Computed values

| compound | symmetry | case | functional | remark | result |
|---|---|---|---|---|---|
| SnPbS₂(110) slab | P4/mmm | 11.7 Å film | GGA-PBEsol | - | surface energy per unit area 0.17 J m⁻² |
| YGa₂N₃ | P3m1 | neutral native N interstitial, 24-atom cell | r²SCAN | - | total spin moment ms of the cell 1 μ_B; largest single-site spin moment (m_max) 0.303 μ_B |
| NiTiCl₆ | R3 | - | LDA | doubtful | direction-averaged hole mass mh (harmonic mean) 3.191 m_0 |
| LiAl₃(100) slab | I4/mmm | 12.1 Å film | GGA-PBE | - | E_vac − EF 4.08 eV |